{"compound": "CaZr2Pd9", "space_group": "P4/mmm", "system": "neutral Pd vacancy (site 3 of 4), 24-atom cell", "method": "HISS", "average DOS within approximately ±0.4 eV of the Fermi level [states/eV per atom]": 0.208}
{"compound": "RhNiGe₄", "space_group": "C2/m, no. 12", "method": "r2SCAN meta-GGA", "mean atomic volume [Å^3/atom]": 16.1}
{"compound": "Ga3AlN4", "space_group": "R3m", "system": "neutral Ga vacancy (site 2 of 3), 32-atom cell", "method": "DFT (PBEsol)", "total spin moment per cell [μ_B]": 2.99, "max. atomic spin moment m_s [μ_B]": 0.548}
{"compound": "BaAl₂Te₄", "space_group": "P4/nbm, no. 125", "system": "(101) surface, slab thickness = 7.8 Å", "method": "HISS", "computed bandgap energy [eV]": 2.92}